First-principles data

At the r2SCAN level, Ge on Si's site in RuSi in Pm-3m shows a relaxation volume V_rel calculated with a supercell of 216 lattice sites of 2.7 Å^3, a shortest defect–Ru distance of 2.55 Å and a Bader charge on the Ge point-defect atom of 0.43 e.